Formula; Space group; System; Theory; Strain perpendicular to the (0001) plane [%]
Hf2SiO; P63/mmc; +0.5% biaxial strain in the (0001) plane; DFT-r2SCAN; -0.485